r2SCAN+rVV10 gives the reaction WF6 → WF5* + F* (dissociative adsorption) on monoclinic-phase WO3(001) with no adsorbates (1.08 nm² supercell) a W-O distance at the transition state (a bond that the reaction forms) of 1.90 Å, a F-W distance at the transition state (a bond that the reaction forms) of 1.95 Å, a W-F distance at the transition state (a bond that the reaction breaks) of 2.76 Å and a lower bound on the transition state's imaginary frequency of 47 cm-1.
r2SCAN+rVV10 predicts that the reaction O-WCl3(OH)* + H2O → O-WCl2(OH)2* + HCl (co-reactant's ligand exchange; following O-H* + WCl5 → O-WCl4* + HCl and then O-WCl4* + H2O → O-WCl3(OH)* + HCl; the grafted W is bonded to one O and one OH of the surface) on hydroxylated α-cristobalite SiO2(101) with 4.9 single silanols per nm² (1.63 nm² supercell) has a W-O distance at the transition state (a bond that the reaction forms) of 1.95 Å, a H-O distance at the transition state (a bond that the reaction forms) of 0.98 Å, a H-Cl distance at the transition state (a bond that the reaction forms) of 1.33 Å, a O-H distance at the transition state (a bond that the reaction breaks, shorter of two) of 1.60 Å, a O-H distance at the transition state (a bond that the reaction breaks, longer of two) of 1.76 Å and a W-Cl distance at the transition state (a bond that the reaction breaks) of 3.33 Å.